DFT results

Compound; Case; Functional; Remark; Result
α-quartz silica; F-on-O substitution paired with a C-on-Si substitution, charge +1, atom: F with 1 Si at 1.60 Å, part of the defect; PBEsol ΔSCF on r2SCAN geometries; such values missed their lab check, which had only other elements; F 1s core-level shift with respect to F_O in the +1 charge state -2.70 eV
amorphous SiO2 layer on beta-Ga2O3(-201); mean line of the regular Ga atoms inside the β-Ga2O3 in a stack; r2SCAN ΔSCF on HSE06 geometries; one small model of the interface; difference of the Ga 2p binding energy from that of gaseous GaCl3 (the solid's counted from the valence band maximum of β-Ga2O3, and the gas's from the vacuum level) -10.66 eV